[ωB97M-V//r2SCAN+rVV10] adsorbed SF4 on TMS-capped α-cristobalite SiO2(101), 2.4 O-TMS/nm² and 2.4 OH/nm², adsorbed without dissociation, 0.61/nm² (remark: not checked against measurements; distant slab atoms move, so it may depend on the cell's size; one of several forms of this termination; at best metastable, as a reacted form is lower in r2SCAN+rVV10): E_slab+ads − E_slab − E_ads,free = -0.50 eV